When an In atom (bonded to 5 O at 2.11 to 2.22 Å) in amorphous In-Ga oxide (In:Ga = 3:1) (defect-free, quenched sample 6) is calculated with r²SCAN (remark: such values missed their lab check, which had only other elements; a learned potential made the glass), the ¹¹⁵In NMR quadrupolar coupling parameter C_Q is 203 MHz and the quadrupolar asymmetry parameter ηQ is 0.70.
When an In atom (bonded to 6 O; 3.43 Å from the defect) at an O vacancy holding two H (charge 0; as two H on metals; the missing O was bonded to 1 In and 2 Ga; nearest metals Ga at 2.0 Å, Ga at 2.1 Å, In at 2.4 Å, In at 2.9 Å and Ga at 3.6 Å) in In-Ga-O in the amorphous phase (In:Ga at. ratio 2:1) is calculated with LAK on r²SCAN geometries (remark: such values missed their lab check, which had only other elements; a learned potential made the glass), the ¹¹⁵In NMR quadrupolar coupling parameter C_Q is 198 MHz.
When an In atom (bonded to 5 O at 2.10 to 2.19 Å) in amorphous oxide with a metal composition of In:Ga:Zn = 2:1:3 (defect-free, melt-quenched sample 7) is calculated with HSE06 on r²SCAN geometries (remark: such values missed their lab check, which had only other elements; a learned potential made the glass), the ¹¹⁵In NMR quadrupolar coupling parameter C_Q is 274 MHz.
We ran LAK on r²SCAN geometries on an In atom (bonded to 5 O and 1 H; to 5 O without the defect; 1.86 Å from the defect) at an O vacancy holding two H (charge 0; as two H on metals; the missing O was bonded to 4 Zn; nearest metals Zn at 1.9 Å, Zn at 1.9 Å, Zn at 1.9 Å, Zn at 2.2 Å and Ga at 3.5 Å) in amorphous In-Ga-Zn oxide (In:Ga:Zn = 5:1:6) (remark: such values missed their lab check, which had only other elements; a learned potential made the glass) and found that its ¹¹⁵In NMR quadrupolar coupling parameter C_Q is -223 MHz.
When an In atom (bonded to 6 O; 4.00 Å from the defect) at an O vacancy holding one H (charge -1; as H on metal; the missing O was bonded to 3 Ga; nearest metals Ga at 1.6 Å, Ga at 1.8 Å, Ga at 2.5 Å, Ga at 3.4 Å and Ga at 3.6 Å) in In-Ga-O in the amorphous phase (In:Ga at. ratio 1:5) is calculated with HSE06 on r²SCAN geometries (remark: such values missed their lab check, which had only other elements; a learned potential made the glass; metals trap two of the electrons, and in HSE06 such forms are almost never as stable as charge +1; the sign means little, as η is near 1), the ¹¹⁵In NMR quadrupolar coupling parameter C_Q is 219 MHz.
When an In atom (bonded to 5 O; 2.75 Å from the defect) at interstitial H (charge +1; as a hydroxyl; nearest metals Zn at 2.3 Å, Zn at 2.5 Å, In at 2.6 Å, In at 2.8 Å and In at 2.8 Å) in amorphous oxide with a metal composition of In:Ga:Zn = 3:1:1 is calculated with LAK on r²SCAN geometries (remark: such values missed their lab check, which had only other elements; a learned potential made the glass; includes a lasting rearrangement of the glass), the ¹¹⁵In NMR quadrupolar coupling parameter C_Q is 157 MHz.
We ran HSE06 on r²SCAN geometries on an In atom (bonded to 6 O; 3.70 Å from the defect) at an O vacancy holding one H (charge +1; as H on metal; the missing O was bonded to 1 In, 1 Ga and 2 Zn; nearest metals Ga at 1.9 Å, Zn at 2.3 Å, In at 2.5 Å, Zn at 2.6 Å and Ga at 3.2 Å) in amorphous In-Ga-Zn oxide (In:Ga:Zn = 3:2:1) (remark: such values missed their lab check, which had only other elements; a learned potential made the glass; includes a lasting rearrangement of the glass) and found that its ¹¹⁵In NMR quadrupolar coupling parameter C_Q is 305 MHz.
When an In atom (bonded to 5 O; to 6 O without the defect; 3.10 Å from the defect) at interstitial H (charge -1; as a hydroxyl; nearest metals In at 2.5 Å, In at 2.7 Å, In at 2.8 Å, In at 2.9 Å and In at 2.9 Å) in a-In2O3 is calculated with LAK on r²SCAN geometries (remark: such values missed their lab check, which had only other elements; a learned potential made the glass; it may ionize in a larger cell; metals trap two of the electrons, and in HSE06 such forms are almost never as stable as charge +1; includes a lasting rearrangement of the glass), the ¹¹⁵In NMR quadrupolar coupling parameter C_Q is 214 MHz.